Relaxed structures from a DFT study of a Ga dangling bond (backed by three N) near the interface of Al2O3 on Al0.25Ga0.75N(0001)

They can include metastable forms and reference structures, such as a clean host or a free molecule. Learned potentials proposed many of the starting structures, and made any amorphous part.

A reaction's end (Al71FGa56H5N75O80), relaxed in r2SCAN:
288
Lattice="11.4785 0 0 -0.4415 11.47 0 -0.3357 -0.4538 23.5157" pbc="T T T"
N 3.494 0.888 0.017
N 5.579 3.179 0.039
N 8.722 2.399 0.15
N 2.531 4.001 0.123
N 10.949 4.797 0.114
N 7.844 5.497 0.068
N 0.801 10.091 0.062
N 0.357 1.684 0.197
N 4.712 6.291 0.209
N 6.921 8.595 0.185
N 6.536 0.165 0.317
N 1.735 7.082 0.277
N 10.04 7.845 0.326
N 3.949 9.329 0.258
N 9.114 10.922 0.331
Al 5.176 1.46 0.729
Ga 2.182 2.18 0.724
Ga 10.474 3.007 0.748
Ga 7.349 3.721 0.688
Ga 4.323 4.464 0.77
Ga 1.22 5.254 0.805
Ga 9.571 6.001 0.811
Ga 6.54 6.765 0.783
Al 3.486 7.574 0.848
Ga 2.565 10.625 0.76
Ga 10.957 11.341 0.807
Al 8.283 0.721 0.881
Ga 0.354 8.353 0.851
Ga 8.667 9.093 0.901
Al 5.666 9.838 0.862
N 5.17 1.395 2.673
N 2.151 2.169 2.7
N 10.512 2.969 2.702
N 7.395 3.727 2.687
N 4.314 4.49 2.728
N 6.521 6.8 2.737
N 3.395 7.561 2.734
N 5.659 9.895 2.749
N 2.55 10.671 2.721
N 8.238 0.684 2.76
N 1.238 5.304 2.757
N 9.61 6.014 2.764
N 0.392 8.308 2.792
N 8.723 9.093 2.817
N 10.946 11.373 2.75
Al 6.501 0.187 3.343
Al 3.442 0.934 3.337
Ga 5.637 3.194 3.323
Ga 2.546 3.976 3.344
Ga 3.867 9.366 3.347
Ga 0.363 1.7 3.354
Ga 8.733 2.477 3.355
Ga 10.948 4.745 3.378
Ga 7.829 5.502 3.357
Ga 4.749 6.283 3.352
Al 1.68 7.045 3.373
Ga 10.068 7.808 3.38
Ga 6.95 8.582 3.405
Ga 0.807 10.117 3.394
Ga 9.161 10.895 3.394
N 6.52 0.183 5.245
N 3.406 0.899 5.255
N 0.311 1.724 5.313
N 8.782 2.477 5.314
N 5.645 3.216 5.281
N 2.544 3.976 5.298
N 10.928 4.701 5.337
N 7.81 5.544 5.31
N 4.793 6.314 5.308
N 1.665 7.035 5.27
N 10.036 7.841 5.331
N 3.838 9.389 5.299
N 0.827 10.13 5.34
N 9.171 10.842 5.349
N 6.989 8.564 5.355
Ga 8.284 0.685 5.932
Ga 5.175 1.434 5.909
Ga 2.097 2.191 5.946
Ga 7.415 3.733 5.921
Ga 4.32 4.506 5.894
Ga 1.221 5.254 5.946
Ga 9.608 6.024 5.909
Al 6.529 6.807 5.903
Ga 3.428 7.581 5.913
Ga 0.351 8.329 5.93
Al 8.735 9.088 5.928
Ga 5.632 9.871 5.912
Al 2.552 10.636 5.925
Ga -0.087 -0.079 5.958
Al 10.501 2.956 5.952
N 4.271 4.496 7.836
N 9.626 6.01 7.847
N 6.533 6.811 7.787
N 8.758 9.099 7.827
N 2.571 10.614 7.826
N -0.051 -0.048 7.917
N 8.285 0.711 7.896
N 5.162 1.453 7.862
N 2.056 2.226 7.924
N 10.492 2.9 7.866
N 7.441 3.703 7.874
N 1.25 5.225 7.92
N 3.434 7.624 7.865
N 0.359 8.319 7.879
N 5.585 9.878 7.859
Ga 4.761 6.302 8.411
Ga 6.96 8.618 8.43
Ga 6.497 0.192 8.504
Ga 3.399 0.928 8.522
Al 8.742 2.456 8.491
Ga 5.635 3.244 8.459
Al 2.568 3.969 8.474
Ga 10.907 4.715 8.503
Ga 7.846 5.531 8.453
Ga 1.683 7.049 8.503
Ga 10.072 7.786 8.482
Al 3.856 9.38 8.466
Ga 0.814 10.098 8.534
Ga 9.203 10.891 8.488
Al 0.329 1.692 8.55
N 4.77 6.286 10.331
N 8.751 2.466 10.386
N 5.603 3.291 10.396
N 2.635 3.977 10.379
N 7.828 5.568 10.382
N 10.091 7.746 10.43
N 6.945 8.701 10.367
N 3.854 9.416 10.359
N 9.229 10.88 10.438
N 6.448 0.198 10.469
N 3.374 0.898 10.495
N 0.296 1.683 10.504
N 10.87 4.688 10.471
N 1.696 7.021 10.479
N 0.859 10.047 10.504
Ga 1.224 5.193 10.893
Ga 8.775 9.068 10.922
Ga 8.247 0.641 11.047
Ga 7.388 3.778 10.987
Al 4.348 4.574 10.979
Ga 6.51 6.862 10.95
Ga 3.496 7.603 10.969
Al 5.592 9.902 10.996
Ga 5.135 1.533 11.054
Ga 2.079 2.232 11.079
Al 10.437 2.928 11.074
Ga 0.356 8.256 11.14
Al 2.562 10.604 11.115
Ga -0.047 -0.181 11.186
Ga 9.549 6.002 11.159
F 7.586 1.726 12.589
O 4.566 4.789 12.742
O 1.128 4.975 12.722
O 6.604 7.351 12.716
O 5.276 9.877 12.722
O 7.245 3.993 12.834
O 3.845 7.511 12.779
O 9.118 8.915 12.796
O 7.852 11.026 12.762
O 4.745 2.086 12.853
O 10.34 2.975 12.881
H 8.429 10.218 12.916
O 2.579 10.788 12.916
O 1.859 2.42 13.003
O 9.067 6.143 12.996
O 0.253 7.875 13.047
O -0.249 10.726 13.001
H 8.417 0.176 13.519
Al 5.66 3.515 13.605
Al 8.164 7.619 13.553
Al 8.511 2.886 13.739
Al 0.451 3.546 13.676
Al 5.315 8.288 13.689
Al 3.932 6.074 13.8
Al 0.818 6.359 13.779
Al 4.155 10.72 13.841
Al 3.332 2.193 13.983
Al 10.628 9.159 13.981
Al 1.148 11.167 14.184
O -0.365 5.346 14.616
O 8.723 1.241 14.668
O 2.373 6.185 14.672
O 6.984 8.556 14.746
O 5.544 0.381 14.819
Al 9.336 5.678 14.777
O 4.189 3.544 14.868
O 5.099 6.768 14.898
O 4.24 9.295 14.882
O 3.107 0.709 14.995
O 6.781 2.876 14.982
O 9.626 7.6 14.994
O 0.462 0.791 15.095
O 9.041 3.929 15.057
O 0.751 9.647 15.124
O 9.468 10.188 15.104
Al 10.203 0.439 15.308
Al 7.041 1.063 15.437
O 0.847 3.348 15.41
O 7.528 5.844 15.505
Al 8.006 9.529 15.866
Al 6.508 7.222 15.996
Al 7.525 4.126 16.169
Al 4.507 0.761 16.349
Al -0.127 4.732 16.342
Al 2.331 6.354 16.443
O 7.251 10.988 16.431
Al 0.569 1.933 16.577
Al 4.342 3.87 16.603
Al 4.029 9.03 16.572
O 2.507 8.103 16.75
O 10.339 1.255 16.833
O 9.735 5.681 16.829
Al 0.991 9.126 16.785
O 0.721 6.133 16.913
Al 9.659 7.464 16.91
O 6.158 1.363 17.022
O 7.991 8.147 16.983
O 3.81 2.27 17.139
O 5.944 4.4 17.206
O 5.314 7.937 17.215
O 3.265 5.123 17.297
O 10.806 8.788 17.301
O 3.955 10.67 17.302
O -0.207 3.405 17.566
O 8.487 3.693 17.674
Al 7.151 0.304 17.939
O 1.52 1.333 18.022
Al 9.614 2.382 17.968
O 1.573 9.817 18.37
Al 9.078 5.245 18.561
O 8.48 1.11 18.661
Al 3.26 2.232 18.82
O 9.733 7.125 18.869
Al 5.074 7.578 18.94
Al 5.898 4.538 19.038
Al 10.271 9.199 18.984
Al 1.518 -0.083 19.12
O 5.896 10.72 19.098
O 2.105 3.598 19.218
O 8.676 10.02 19.202
Al 4.083 10.572 19.222
O -0.634 10.916 19.196
Al 0.277 3.362 19.348
Al 2.931 5.222 19.253
O 4.659 5.912 19.295
O 3.748 8.73 19.255
O 1.696 6.564 19.367
O 3.403 0.527 19.484
O 10.553 2.062 19.501
O 4.791 3.191 19.523
O 10.64 4.843 19.505
Al 1.951 8.368 19.528
Al 9.843 0.387 19.567
O 7.526 5.125 19.571
Al -0.175 6.573 19.693
Al 7.102 9.612 19.725
O 6.496 8.016 19.804
O 0.126 8.43 19.954
O 1.583 -0.343 21.028
O 6.709 1.99 21.216
O 0.545 3.527 21.226
O 3.045 5.04 21.178
O 3.985 10.526 21.196
O 9.286 0.522 21.293
O 2.051 8.589 21.347
O 3.403 2.207 21.428
Al 5.224 2.853 21.418
O 5.79 4.675 21.427
O 8.927 3.766 21.471
Al 7.584 5.045 21.515
O 10.82 6.29 21.46
O 7.229 9.677 21.497
Al 3.186 0.377 21.553
O 8.015 6.841 21.602
O 4.82 7.554 21.595
O 10.015 9.194 21.615
Al 0.472 9.516 21.629
Al 10.587 4.466 21.712
Al 8.328 2.035 21.768
Al 2.237 3.557 21.758
Al 6.622 7.991 21.754
Al 4.468 5.81 21.86
Al 3.671 8.919 21.911
Al 9.626 7.457 22.015
Al 8.742 10.392 22.029
H 0.017 1.206 22.69
H 6.228 -0.306 22.806
H 1.365 6.649 22.772

A reaction's end (Al71FGa56H5N75O80), relaxed in r2SCAN:
288
Lattice="11.4785 0 0 -0.4415 11.47 0 -0.3357 -0.4538 23.5157" pbc="T T T"
N 3.493 0.886 0.016
N 5.577 3.178 0.035
N 8.722 2.397 0.145
N 2.53 4 0.121
N 10.947 4.794 0.112
N 7.843 5.495 0.064
N 0.799 10.09 0.059
N 0.355 1.683 0.192
N 4.71 6.289 0.208
N 6.92 8.592 0.181
N 6.535 0.164 0.311
N 1.734 7.08 0.273
N 10.039 7.843 0.323
N 3.948 9.325 0.256
N 9.113 10.921 0.327
Al 5.174 1.459 0.726
Ga 2.18 2.179 0.72
Ga 10.473 3.006 0.745
Ga 7.348 3.72 0.683
Ga 4.322 4.462 0.768
Ga 1.218 5.254 0.801
Ga 9.569 5.999 0.806
Ga 6.539 6.763 0.779
Al 3.484 7.572 0.845
Ga 0.353 8.352 0.847
Ga 2.564 10.623 0.756
Ga 10.955 11.34 0.802
Al 8.281 0.72 0.876
Ga 8.665 9.092 0.896
Al 5.664 9.837 0.857
N 5.166 1.397 2.668
N 2.147 2.172 2.695
N 10.509 2.973 2.698
N 7.392 3.73 2.682
N 4.31 4.492 2.725
N 6.516 6.802 2.732
N 3.391 7.563 2.73
N 5.655 9.898 2.742
N 2.547 10.673 2.716
N 10.943 11.376 2.744
N 8.234 0.688 2.754
N 1.234 5.308 2.753
N 9.607 6.016 2.759
N 0.39 8.311 2.786
N 8.719 9.095 2.811
Al 6.497 0.189 3.336
Al 3.438 0.937 3.331
Ga 0.359 1.703 3.348
Ga 8.729 2.48 3.348
Ga 5.633 3.197 3.317
Ga 2.542 3.979 3.339
Ga 4.745 6.287 3.347
Ga 3.863 9.369 3.343
Ga 10.945 4.749 3.373
Ga 7.826 5.505 3.352
Al 1.677 7.049 3.37
Ga 10.065 7.811 3.372
Ga 6.944 8.584 3.396
Ga 0.803 10.12 3.39
Ga 9.157 10.897 3.386
N 6.514 0.189 5.237
N 3.4 0.904 5.248
N 0.305 1.731 5.306
N 8.778 2.487 5.307
N 5.639 3.221 5.275
N 2.537 3.983 5.291
N 10.923 4.712 5.332
N 7.805 5.553 5.304
N 4.786 6.321 5.303
N 1.659 7.045 5.267
N 10.032 7.846 5.32
N 6.979 8.569 5.344
N 3.832 9.396 5.293
N 0.821 10.136 5.335
N 9.163 10.848 5.339
Ga 8.277 0.695 5.919
Ga 5.168 1.439 5.9
Ga 2.092 2.198 5.939
Al 10.498 2.967 5.943
Ga 7.408 3.743 5.91
Ga 4.313 4.513 5.886
Ga 1.218 5.265 5.941
Ga 9.603 6.035 5.906
Al 6.521 6.813 5.896
Ga 3.423 7.59 5.911
Ga 0.343 8.337 5.93
Al 8.727 9.089 5.91
Ga 5.626 9.876 5.905
Al 2.545 10.642 5.921
Ga 11.384 -0.073 5.951
N 4.262 4.505 7.827
N 9.618 6.028 7.846
N 6.522 6.818 7.78
N 8.743 9.095 7.799
N 2.562 10.623 7.82
N -0.068 -0.04 7.907
N 8.278 0.732 7.883
N 5.155 1.459 7.853
N 2.051 2.236 7.912
N 10.491 2.921 7.856
N 7.431 3.718 7.863
N 1.248 5.242 7.914
N 3.428 7.638 7.864
N 0.346 8.332 7.877
N 5.579 9.887 7.853
Ga 5.623 3.251 8.443
Ga 7.838 5.545 8.445
Ga 4.752 6.31 8.405
Ga 6.955 8.623 8.421
Ga 6.494 0.201 8.49
Ga 3.39 0.936 8.513
Al 0.323 1.699 8.54
Al 8.741 2.482 8.462
Al 2.561 3.979 8.466
Ga 10.908 4.739 8.491
Ga 1.674 7.069 8.502
Ga 10.058 7.807 8.492
Al 3.849 9.395 8.466
Ga 0.801 10.114 8.535
Ga 9.18 10.881 8.457
N 4.76 6.292 10.326
N 8.762 2.524 10.367
N 5.592 3.294 10.381
N 2.63 3.991 10.37
N 7.821 5.578 10.38
N 10.069 7.781 10.442
N 6.927 8.697 10.355
N 3.854 9.439 10.366
N 9.168 10.865 10.384
N 6.47 0.212 10.463
N 3.371 0.911 10.483
N 0.292 1.703 10.477
N 10.878 4.733 10.462
N 1.692 7.052 10.479
N 0.844 10.075 10.495
Ga 7.377 3.791 10.945
Ga 1.234 5.223 10.89
Ga 6.501 6.873 10.941
Ga 8.29 0.738 10.959
Ga 5.131 1.533 11.046
Al 10.468 2.984 11.039
Al 4.343 4.578 10.969
Ga 3.494 7.62 10.963
Ga 8.736 9.099 10.97
Al 5.601 9.911 10.974
Ga 2.071 2.241 11.063
Al 2.549 10.624 11.119
Ga -0.1 -0.167 11.214
Ga 9.544 6.033 11.151
Ga 0.343 8.289 11.15
O 9.928 0.646 12.517
F 7.576 1.39 12.669
O 4.582 4.788 12.738
O 1.175 4.992 12.719
O 6.628 7.338 12.711
O 5.401 9.892 12.725
O 4.721 2.061 12.847
O 7.222 3.805 12.789
O 3.877 7.526 12.77
O 9.074 9.019 12.816
H 10.245 1.518 12.945
O 10.435 2.992 12.867
O 2.653 10.806 12.919
O 1.863 2.424 12.991
O 9.053 6.154 12.986
O 0.236 7.842 13.046
O -0.083 10.564 12.992
H 9.691 -0.068 13.128
Al 8.189 7.667 13.534
Al 5.614 3.479 13.598
Al 0.505 3.574 13.684
Al 5.359 8.272 13.684
Al 8.36 2.795 13.828
Al 3.942 6.083 13.788
Al 0.824 6.355 13.787
Al 4.219 10.692 13.809
Al 3.311 2.161 13.987
Al 10.637 9.15 13.967
Al 1.165 11.133 14.219
O -0.361 5.312 14.598
O 2.388 6.193 14.668
O 5.513 0.375 14.829
O 8.715 1.263 14.813
Al 9.329 5.662 14.755
O 6.992 8.54 14.75
O 4.175 3.52 14.863
O 5.113 6.755 14.893
O 4.276 9.279 14.862
O 3.051 0.725 15.04
O 6.755 2.849 14.976
O 9.007 3.919 15.018
O 9.636 7.595 14.981
O 0.412 0.786 15.064
O 9.477 10.19 15.111
O 0.788 9.635 15.174
Al 10.174 0.424 15.416
O 0.887 3.343 15.419
Al 7.032 1.001 15.457
O 7.528 5.824 15.519
Al 8.017 9.508 15.862
Al 6.52 7.208 15.997
Al 7.519 4.114 16.173
Al -0.113 4.727 16.339
Al 4.482 0.747 16.357
Al 2.348 6.351 16.438
O 7.235 10.942 16.454
Al 0.596 1.917 16.576
Al 4.335 3.855 16.598
Al 4.048 9.02 16.553
O 9.749 5.664 16.812
O 2.535 8.091 16.764
Al 1.01 9.101 16.815
O 10.398 1.199 16.933
O 0.727 6.146 16.882
Al 9.676 7.448 16.901
O 6.149 1.334 17.027
O 8.007 8.126 16.977
O 3.812 2.263 17.15
O 5.94 4.375 17.203
O 5.326 7.929 17.212
O 3.263 5.111 17.293
O 10.814 8.775 17.312
O 3.95 10.649 17.301
O -0.201 3.395 17.558
O 8.497 3.683 17.664
Al 7.147 0.291 17.955
O 1.537 1.321 18.031
Al 9.621 2.377 17.981
O 1.583 9.801 18.395
Al 9.083 5.239 18.552
O 8.476 1.108 18.665
Al 3.264 2.222 18.83
O 9.734 7.103 18.861
Al 5.078 7.567 18.936
Al 5.898 4.526 19.035
Al 10.274 9.192 18.988
Al 1.525 -0.094 19.131
O 5.892 10.705 19.108
O 2.108 3.59 19.219
O 8.677 10.013 19.193
Al 4.08 10.554 19.224
O -0.627 10.905 19.213
Al 0.281 3.356 19.349
Al 2.934 5.213 19.251
O 4.662 5.902 19.286
O 3.753 8.712 19.272
O 1.693 6.55 19.361
O 3.412 0.515 19.49
O 10.552 2.063 19.518
O 4.793 3.183 19.528
O 10.645 4.833 19.496
Al 1.955 8.35 19.54
Al 9.848 0.382 19.562
O 7.528 5.112 19.562
Al -0.177 6.562 19.695
Al 7.106 9.598 19.721
O 6.501 8.002 19.801
O 0.124 8.413 19.959
O 1.589 -0.35 21.035
O 6.708 1.984 21.215
O 0.548 3.526 21.226
O 3.049 5.035 21.175
O 3.986 10.516 21.202
O 9.284 0.515 21.288
O 3.402 2.201 21.425
Al 5.225 2.848 21.418
O 5.792 4.671 21.424
O 2.049 8.576 21.355
O 8.927 3.761 21.468
Al 7.586 5.039 21.509
O 10.815 6.279 21.459
O 7.232 9.667 21.492
Al 3.19 0.37 21.555
O 8.016 6.834 21.598
O 4.823 7.546 21.596
O 10.014 9.188 21.611
Al 0.472 9.51 21.63
Al 10.586 4.457 21.714
Al 8.329 2.029 21.763
Al 2.239 3.554 21.757
Al 6.623 7.984 21.752
Al 4.47 5.803 21.861
Al 3.672 8.909 21.909
Al 9.625 7.451 22.012
Al 8.742 10.387 22.026
H 0.015 1.206 22.685
H 6.225 -0.306 22.801
H 1.364 6.648 22.768

A reaction's end (Al71FGa56H5N75O80), relaxed in r2SCAN:
288
Lattice="11.4785 0 0 -0.4415 11.47 0 -0.3357 -0.4538 23.5157" pbc="T T T"
N 3.489 0.888 0.021
N 5.576 3.179 0.043
N 2.525 4 0.127
N 10.945 4.797 0.114
N 7.841 5.496 0.067
N 0.798 10.094 0.064
N 0.351 1.684 0.199
N 8.717 2.398 0.15
N 4.708 6.292 0.204
N 6.917 8.594 0.187
N 6.531 0.164 0.319
N 1.73 7.082 0.277
N 10.037 7.845 0.323
N 3.943 9.329 0.258
N 9.111 10.922 0.332
Al 5.171 1.461 0.731
Ga 2.177 2.18 0.726
Ga 10.468 3.007 0.748
Ga 7.344 3.721 0.688
Ga 4.32 4.464 0.767
Ga 1.215 5.254 0.805
Ga 9.566 6.002 0.808
Ga 6.536 6.763 0.781
Al 3.481 7.573 0.845
Ga 2.561 10.625 0.762
Ga 10.952 11.341 0.809
Al 8.278 0.719 0.881
Ga 0.35 8.354 0.851
Ga 8.663 9.092 0.9
Al 5.66 9.836 0.863
N 5.16 1.391 2.676
N 2.142 2.167 2.701
N 10.504 2.968 2.703
N 7.387 3.725 2.689
N 4.305 4.489 2.728
N 6.512 6.798 2.737
N 3.386 7.558 2.734
N 5.65 9.891 2.75
N 2.541 10.667 2.724
N 8.229 0.681 2.761
N 1.228 5.302 2.758
N 9.601 6.013 2.763
N 0.382 8.305 2.793
N 8.713 9.088 2.818
N 10.937 11.37 2.752
Al 6.491 0.182 3.342
Al 3.432 0.931 3.338
Ga 5.627 3.192 3.32
Ga 2.537 3.974 3.343
Ga 3.858 9.362 3.349
Ga 0.354 1.698 3.354
Ga 8.724 2.474 3.354
Ga 10.938 4.745 3.379
Ga 7.821 5.501 3.356
Ga 4.741 6.281 3.352
Al 1.671 7.043 3.374
Ga 10.058 7.804 3.382
Ga 6.94 8.577 3.407
Ga 0.797 10.114 3.397
Ga 9.152 10.889 3.393
N 6.506 0.174 5.244
N 3.391 0.893 5.257
N 0.3 1.719 5.312
N 8.77 2.471 5.314
N 5.63 3.209 5.279
N 2.53 3.972 5.297
N 10.914 4.701 5.339
N 7.798 5.541 5.31
N 4.782 6.31 5.31
N 1.65 7.032 5.272
N 10.02 7.833 5.334
N 3.825 9.384 5.302
N 0.811 10.124 5.343
N 9.158 10.833 5.348
N 6.973 8.558 5.361
Ga 8.27 0.676 5.925
Ga 5.161 1.426 5.904
Ga 2.083 2.188 5.947
Al 10.492 2.954 5.947
Ga 7.4 3.731 5.913
Ga 4.306 4.501 5.89
Ga 1.209 5.25 5.948
Ga 9.592 6.018 5.921
Al 6.516 6.799 5.91
Ga 3.415 7.575 5.911
Ga 0.333 8.323 5.934
Al 8.72 9.079 5.93
Ga 5.617 9.865 5.919
Al 2.535 10.63 5.926
Ga 11.375 -0.083 5.96
N 4.257 4.489 7.832
N 6.519 6.798 7.799
N 8.735 9.086 7.829
N 2.548 10.604 7.828
N -0.077 -0.052 7.92
N 8.268 0.698 7.887
N 5.144 1.44 7.858
N 2.042 2.223 7.927
N 10.486 2.898 7.855
N 7.422 3.696 7.863
N 1.239 5.22 7.922
N 9.602 6 7.865
N 3.417 7.615 7.863
N 0.331 8.312 7.882
N 5.564 9.873 7.875
Ga 5.616 3.231 8.44
Ga 4.741 6.293 8.413
Ga 6.941 8.607 8.438
Ga 6.486 0.193 8.507
Ga 3.378 0.918 8.516
Al 8.735 2.448 8.454
Al 2.559 3.965 8.48
Ga 10.897 4.708 8.512
Ga 7.825 5.513 8.475
Ga 1.662 7.047 8.499
Ga 10.045 7.779 8.5
Al 3.829 9.367 8.466
Ga 0.785 10.093 8.536
Ga 9.18 10.874 8.492
Al 0.313 1.687 8.554
N 8.751 2.454 10.324
N 4.749 6.274 10.333
N 5.593 3.261 10.379
N 2.644 3.978 10.39
N 7.795 5.521 10.431
N 6.905 8.684 10.377
N 3.813 9.395 10.366
N 9.195 10.848 10.442
N 6.441 0.201 10.49
N 3.352 0.884 10.492
N 0.294 1.671 10.504
N 10.873 4.677 10.474
N 1.67 7.03 10.468
N 10.047 7.739 10.452
N 0.818 10.047 10.499
Ga 7.4 3.689 10.923
Ga 1.222 5.201 10.893
Ga 8.286 0.639 11.037
Ga 5.101 1.515 11.037
Al 4.378 4.556 10.985
Ga 6.481 6.847 10.971
Ga 3.465 7.572 10.987
Ga 8.729 9.065 10.97
Al 5.539 9.883 10.961
Ga 2.068 2.232 11.072
Al 10.443 2.893 11.113
Ga 0.323 8.259 11.135
Al 2.517 10.592 11.11
Ga -0.091 -0.179 11.202
Ga 9.539 5.979 11.171
F 9.521 1.304 12.439
O 4.809 4.753 12.731
O 1.311 5.091 12.735
O 6.562 7.361 12.732
O 5.221 9.89 12.73
O 7.395 3.243 12.75
O 3.829 7.411 12.797
O 9.022 8.972 12.828
O 7.407 11.115 12.835
O 4.748 2.012 12.874
O 10.543 3.307 12.885
H 6.549 10.61 12.938
O 2.528 10.764 12.903
O 1.897 2.474 12.994
O 9.004 6.132 12.996
O 0.229 7.903 13.043
O -0.274 10.699 12.997
H 8.13 10.487 13.065
Al 5.745 3.374 13.603
Al 8.123 7.628 13.573
Al 8.937 2.78 13.675
Al 0.612 3.691 13.689
Al 5.242 8.25 13.719
Al 3.977 5.946 13.838
Al 0.893 6.444 13.799
Al 4.062 10.769 13.898
Al 3.33 2.201 13.997
Al 10.563 9.168 13.968
Al 1.104 11.143 14.168
O -0.302 5.409 14.612
O 2.414 6.199 14.726
O 5.585 0.364 14.839
O 8.718 1.355 14.771
O 4.09 3.637 14.817
Al 9.367 5.695 14.761
O 6.941 8.578 14.761
O 5.094 6.755 14.924
O 4.187 9.296 14.88
O 3.158 0.66 14.954
O 9.019 3.952 14.987
O 9.616 7.62 14.977
O 0.45 0.817 15.06
O 6.603 2.934 15.124
O 0.741 9.651 15.135
O 9.449 10.202 15.106
Al 10.175 0.448 15.312
O 0.906 3.384 15.422
Al 7.061 1.116 15.457
O 7.54 5.87 15.474
Al 7.99 9.54 15.87
Al 6.506 7.222 16.012
Al 7.523 4.146 16.134
Al -0.096 4.758 16.345
Al 4.555 0.756 16.371
O 7.276 11.005 16.449
Al 2.349 6.358 16.485
Al 0.58 1.943 16.561
Al 4.377 3.893 16.567
Al 4.02 9.032 16.582
O 9.75 5.687 16.79
O 2.503 8.111 16.779
Al 0.987 9.134 16.792
O 10.376 1.231 16.854
Al 9.654 7.47 16.907
O 0.737 6.141 16.965
O 7.984 8.148 16.978
O 6.167 1.348 17.065
O 3.835 2.284 17.093
O 5.95 4.473 17.217
O 5.308 7.945 17.224
O 3.285 5.12 17.317
O 10.798 8.796 17.298
O 3.962 10.669 17.311
O -0.204 3.409 17.547
O 8.502 3.699 17.635
Al 7.177 0.298 17.959
O 1.552 1.335 17.992
Al 9.626 2.385 17.953
O 1.571 9.825 18.375
Al 9.081 5.242 18.543
O 8.494 1.128 18.672
Al 3.26 2.238 18.775
O 9.729 7.108 18.846
Al 5.896 4.555 19.037
Al 5.072 7.587 18.951
Al 10.281 9.22 18.978
Al 1.531 -0.07 19.114
O 5.907 10.716 19.111
O 2.106 3.593 19.208
O 8.684 10.027 19.202
Al 4.093 10.582 19.233
O -0.623 10.931 19.198
Al 0.282 3.375 19.34
Al 2.941 5.215 19.259
O 4.66 5.927 19.324
O 3.75 8.742 19.269
O 1.708 6.564 19.384
O 3.412 0.541 19.476
O 10.572 2.071 19.493
O 4.784 3.202 19.51
O 10.644 4.842 19.487
Al 1.951 8.37 19.528
Al 9.858 0.404 19.57
O 7.536 5.116 19.568
Al -0.173 6.571 19.676
Al 7.114 9.606 19.729
O 6.502 8.013 19.807
O 0.121 8.426 19.942
O 1.588 -0.332 21.027
O 6.705 1.99 21.214
O 0.548 3.537 21.222
O 3.048 5.031 21.181
O 3.985 10.536 21.201
O 9.293 0.527 21.295
O 2.045 8.599 21.348
O 3.409 2.21 21.439
Al 5.22 2.855 21.405
O 5.794 4.674 21.423
O 10.815 6.287 21.448
O 8.93 3.763 21.471
Al 7.588 5.044 21.508
O 7.237 9.674 21.499
Al 3.186 0.386 21.558
O 8.016 6.84 21.603
O 4.82 7.562 21.599
O 10.021 9.198 21.615
Al 0.473 9.525 21.629
Al 10.588 4.466 21.713
Al 8.324 2.035 21.767
Al 2.237 3.554 21.762
Al 6.623 7.991 21.758
Al 4.47 5.812 21.85
Al 3.668 8.925 21.909
Al 9.628 7.457 22.01
Al 8.747 10.396 22.03
H 0.011 1.206 22.692
H 6.222 -0.307 22.808
H 1.358 6.648 22.772
